Calculated properties

## S2 Te7 (C2, monoclinic)
r²SCAN+rVV10 results
modulus of elasticity in shear: 10 GPa
modulus of elasticity: 26 GPa

## moly disilicide (Cccm, orthorhombic)
r2SCAN results
modulus of elasticity in shear: 181 GPa
modulus of elasticity: 427 GPa
experiment: MoSi2 (I4/mmm): Young's modulus = 407 GPa (ceramic, 5% porosity); MoSi2 (tetragonal, I4/mmm): shear modulus = 162.9 GPa (298 K, about 95% dense, 5.966 g/cc)

## Ag2 Cd1 Ge1 Te4 (I4̄, tetragonal)
r²SCAN+rVV10 results
modulus of elasticity in shear: 14 GPa
modulus of elasticity: 37 GPa

## C54 titanium digermanide
r2SCAN results
modulus of elasticity in shear: 92 GPa
modulus of elasticity: 220 GPa